DFT results

crystal & system & functional & remark & optical permittivity along a & optical permittivity along b & optical permittivity along c \\
\hline
(Ca, Zr) co-substituted perovskite BaTiO$_{3}$ (2 Ca on Ba sites and 2 Zr on Ti sites per 8 formula units) & single SQS, zero stress, space group Cm, pseudocubic a ≤ b ≤ c & DFT (PBEsol) & the same calculation in PBEsol on the r2SCAN+rVV10 structure missed its lab check; its symmetry isn't settled & 5.55 & 5.55 & 5.13 \\
SrTiO$_{3}$–SrHfO$_{3}$ perovskite superlattice with (110) orientation & period of 3 + 1 cation layers, stress-free P21 structure, a ≤ b in pseudocubic notation & PBEsol on r²SCAN+rVV10 geometries & this method missed its lab check & 5.62 & 5.67 & 5.30 \\
CaTiO$_{3}$ (perovskite, 8 f.u.) with 1 Ga-for-Ti and 1 Ta-for-Ti substitutions & lowest-energy config. found, stress = 0, SG P1, pseudocubic a ≤ b ≤ c & DFT (PBEsol) & the same calculation in PBEsol on the r2SCAN+rVV10 structure missed its lab check & 5.75 & 5.81 & 5.72 \\
TiO$_{2}$:Sb (anatase, 4 Sb in place of Ti plus 1 vacant Ti site per 12 f.u.) & most stable configuration found, fully relaxed cell, P1 symmetry, ideal anatase axes with a ≤ b & DFT-LDA & the same calculation in PBEsol on the r2SCAN+rVV10 structure missed its lab check & 5.24 & 5.25 & 5.09 \\
perovskite CaTiO3 with 4 Nd for Ca and 4 Al for Ti in 8 formula units & one quasi-random cell, stress-free, space group P1, pseudocubic axes a ≤ b ≤ c & PBEsol on r²SCAN+rVV10 geometries & this method missed its lab check & 5.19 & 5.20 & 5.27 \\
16-formula-unit rock-salt MgO supercell with 1 Ga_Mg and 1 Li_Mg & minimum-energy configuration among those sampled, fully optimized, I4/mmm symmetry, a ≤ b ≤ c in pseudocubic notation & DFT (PBEsol) & the same calculation in PBEsol on the r2SCAN+rVV10 structure missed its lab check & 3.26 & 3.26 & 3.26 \\
periodic stack of TiO$_{2}$ and SnO$_{2}$ (101) layers sharing one rutile lattice & unstressed stack of alternating 1- and 3-cation-plane slabs, Pc space group, ideal rutile coordinate system & PBEsol on r²SCAN+rVV10 geometries & this method missed its lab check & 4.90 & 4.98 & 5.44 \\
TiO$_{2}$:Sb (anatase, 4 Sb in place of Ti plus 1 vacant Ti site per 16 f.u.) & most stable configuration found, fully relaxed cell, P1 symmetry, ideal anatase axes with a ≤ b & DFT-LDA & the same calculation in PBEsol on the r2SCAN+rVV10 structure missed its lab check & 5.63 & 5.59 & 5.43 \\
SrHfO$_{3}$ (perovskite, 8 f.u.) with Bi-for-Sr substitution (×2) and Sr vacancy (×1) & most stable configuration found, stress-free, Pm symmetry, pseudocubic setting (a ≤ b ≤ c) & PBEsol on r²SCAN+rVV10 geometries & this method missed its lab check & 4.90 & 4.63 & 4.78 \\